crystal, space group, functional, result
HgAl2S4, #121, DFT-HSE06, calculated direct band gap 3.13 eV
KEuF4, Pnma, DFT-HSE06, calculated direct band gap 4.98 eV
RaGe2O5, #64, DFT-HSE06, calculated direct band gap 3.78 eV; calculated energy gap including spin-orbit interaction 3.78 eV; ρ 7.29 g cm⁻³; energy relative to competing phases 79 meV atom⁻¹
LiNbSiO5, P21/c, DFT-HSE06, calculated direct band gap 5.03 eV
Rb2ZnZrSeS3, #8, DFT-HSE06, calculated direct band gap 1.88 eV; calculated energy gap including spin-orbit interaction 1.85 eV
KNbSe2, #194, DFT-HSE06, calculated direct band gap 1.32 eV; calculated energy gap including spin-orbit interaction 1.10 eV
Bi3O2S2I, I4mm, DFT-HSE06, calculated direct band gap 1.31 eV
LiWSbO6, P-421m, DFT-r2SCAN, calculated direct band gap 2.92 eV